Formula & Symmetry & Functional & Density of states within about 0.4 eV of the Fermi energy [states/eV per atom] \\
\hline
Nb1 Pt5 V4 & P4/mmm, #123 & mBEEF & 0.717 \\